First-principles data

Calculations on YbPt5 (P6/mmm) with r²SCAN yield a volume of 17.9 Å³/atom.

With GGA-PBEsol, we obtain for Ti3Au2In (P4/mmm) (at 8 GPa) a volume of 16.2 Å³/atom.

With HSE, we obtain for Nb2C (P-3m1) a volume of 13.9 Å³/atom.

With r²SCAN, we obtain for ScMo5 (C2/m) a volume of 16.2 Å³/atom.

Calculations on Sr6CTeCl6 (P4/mmm) with SevenNet-0 (machine-learned potential) yield a volume of 31.6 Å³/atom.

Calculations on VWAs2 (Pmc21) with r²SCAN yield a volume of 15.7 Å³/atom.

Calculations on In3Ga4Sb3As4 (R3m) (-2% biaxial strain in the (10-10) plane) with PET-MAD-S 1.6 (machine-learned potential) yield a volume of 27.1 Å³/atom.

Calculations on Nb8Ru (I4/mmm) (+1% uniaxial strain along [100]) with PET-MAD-S 1.6 (machine-learned potential) yield a volume of 17.7 Å³/atom.